monoclinic NiCo2Se4; DFT-PBEsol; density of states within about 0.2 eV of the Fermi energy 0.644 states/eV per atom
Ta2W2S3Se5 [P3m1]; r2SCAN+rVV10; lattice parameter a 3.326 Å; length of lattice vector c 25.57 Å
HgIn4As4Se [R3m]; DFT (LDA) (remark: doubtful: it includes the strain energy of another functional's geometry); ΔEf -0.2 eV atom⁻¹
Pd3Au3Ag [P63/m]; AM05; density of states within about 0.4 eV of the Fermi energy 0.719 states/eV per atom